Simulation summary

Formula  System  Method  Remark  Result
bare Mo(110)  F atom (bonded to C, and to Mo of the surface; one of 2 alike) of intact adsorbed CF2, coverage 0.89 per nm²  r2SCAN ΔSCF on r2SCAN+rVV10 geometries  its lab check passed, but had no case like this; at best metastable, as a reacted form is lower  core-level F 1s binding energy (from the Fermi level, calibrated to one measured line) 686.05 eV
Al2O3 layer on the (0001) surface of GaN  added F atom (bonded to 2 Ga at 1.94 to 2.04 Å with an angle of 123°; 1.8 Å into the GaN from the interface at the Ga face (0001) of GaN) at an N vacancy with added 2 F (charge +1; 1.1 Å into the GaN from the interface at the Ga face (0001) of GaN) in a stack  HSE06 ΔSCF  atoms' shifts narrowly missed their lab check; one small model of the interface; the glass has partly ordered; includes a wider rearrangement of the stack  core-level F 1s binding energy (from the valence band maximum of GaN, calibrated to one measured line) 684.05 eV
fluorinated wurtzite ZnO(10-10), with 11.9 F per nm²  surface F atom (bonded to Zr of the adsorbate; 0.1 Å below the adsorbate-free surface's top heavy atom; one of 2 alike) beside reacted ZrCl4 (split into Cl3F2Zr (with F2 from the slab, on O and Zn) and Cl (on Zn)), coverage 0.75 per nm²  HSE06 ΔSCF on r2SCAN+rVV10 geometries  its lab check passed, but had no case like this; the surface is metastable, as it has a lower form; other products may be lower  core-level F 1s binding energy (from the vacuum level of the adsorbate-free surface, calibrated to one measured line) 691.32 eV
(0001)-oriented AlN with three-quarters of a monolayer of fluorine atoms, referenced to the topmost aluminum layer  surface F atom (bonded to Al; 0.1 Å below the adsorbate-free surface's top heavy atom; F-Al 1.68 Å) beside intact adsorbed SiH4, 1.00 nm⁻² coverage  PBEsol ΔSCF on r2SCAN+rVV10 geometries  its lab check passed, but had no case like this; the slab has an unscreened polarization field; the slab's own field lowers the top's lines by roughly 0.55 eV against the substrate's; a bond of the surface opens  core-level F 1s binding energy (from the vacuum level of the adsorbate-free surface, calibrated to one measured line) 690.69 eV